bare, unpassivated amorphous InGaZnO4, Cl atom (bonded to Hf, and to Zn of the surface) of intact adsorbed HfCl4, coverage 0.86 per nm² by PBEsol ΔSCF on r²SCAN+rVV10 geometries (remark: its lab check passed, but had no case like this; one small patch, and a learned potential made the glass) -> Cl 2p3/2 core-level binding energy (CLBE, from the surface's pre-adsorption vacuum level, aligned to one measured peak) 204.93 eV
free-standing HfO2 slab (parent phase: monoclinic P21/c, orientation: (001), cation layers: 6), 2×1 cell, bare, doped with 1 Ti for Hf per 53 Å² cell, dopants in the outermost cation layer by r²SCAN+rVV10 (remark: not checked against measurements; the k-mesh can miss a band edge) -> vacuum level on the side nearer the dopants minus the valence band edge energy 7.41 eV, ionization energy I of the face farther from the dopants 7.38 eV, depth of the conduction band minimum below the vacuum level of the face near the dopants 3.88 eV, χ (surface far from the dopants) 3.85 eV, calculated band gap (counting any surface states) 3.53 eV